At the transition-state theory on r²SCAN+rVV10 (no better than guessing on published processes) level, the initial uptake of tetrakis(tert-butoxo)hafnium with no inhibitor on bare Cu(111) vs. amorphous Al2O3 at an F density of 7.2 nm⁻² (precursor partial pressure 10 Pa) (remark: this method missed its lab check on sticking probabilities; first steps on ideal surfaces, not a film's selectivity; one patch of a glass that a learned potential made; the limits are for a further step that takes 1 s or no time; the slab has a lower form; this approach missed its lab check on selectivity; uptake on fluorinated Al2O3 may be too high) shows a lower limit of log10 of the uptake rate on Cu(111) over that on fluorinated Al2O3 (350 °C) of -3.9 and a upper limit of log10 of the uptake rate on Cu(111) over that on fluorinated Al2O3 (350 °C) of -0.2.